DFT results

At the DFT-LDA level, the (100) surface plane of VIrO4 in Cmmm (6.3 Å film) shows a calculated energy band gap of 0.00 eV.